NaBiO2 (C2/c, monoclinic) (+1.5% uniaxial deformation along [001], cell otherwise fixed) was studied in MACE-MPA-0 (machine-learned potential), where its strain energy equals 1.362 meV/atom and its uniaxial stress (tension positive) equals 1.803 GPa. ordered Cd0.75Zn0.25Te0.5Se0.5 (Amm2, orthorhombic) (uniaxial [001] strain of -2.4%) was studied in PET-OMAD-S+D3(BJ) (machine-learned potential), where its strain energy equals 1.322 meV/atom and its uniaxial stress (tension positive) equals -0.574 GPa. Within DFT (PBEsol), Ba2ZnSb2 (Ibam, orthorhombic) (under biaxial strain of +1% in the (001) plane, other dimensions fixed) is found to have a strain energy of 1.794 meV/atom and an average in-plane stress (σ_xx + σ_yy)/2 (tensile > 0) of 0.847 GPa. Within MACE-MPA-0 (machine-learned potential), Cd2Zn4S3Te3 (Cm, monoclinic) (under biaxial strain of +1% in the (001) plane) is found to have a strain energy of 1.030 meV/atom and an average in-plane stress (σ_xx + σ_yy)/2 (tensile > 0) of 0.617 GPa. Within MACE-MPA-0 (machine-learned potential), TiTa2NbC4 (P2/m, monoclinic) (+1.6% uniaxial deformation along [010], cell otherwise fixed) is found to have a strain energy of 5.092 meV/atom and a uniaxial stress (tension positive) of 9.108 GPa. Within RPBE, an atomically thin sheet of HgGeTe2 (biaxial strain ε_∥ = -1.2%) is found to have a strain energy of 2.406 meV/atom and an average in-plane stress (tensile positive) of -0.628 N/m. Within SevenNet-l3i5 (machine-learned potential), CuAlTe2 (copper aluminum ditelluride) (I-42d, tetragonal) (uniaxial [110] strain of +2.4%) is found to have a strain energy of 2.878 meV/atom and a uniaxial stress (tension positive) of 1.375 GPa. Within PET-OMat-S (machine-learned potential), Hf2Zr2AuCu (C2/m, monoclinic) (under biaxial strain of -3% in the (010) plane) is found to have a strain energy of 20.14 meV/atom and an average in-plane stress (σ_xx + σ_yy)/2 (tensile > 0) of -5.319 GPa.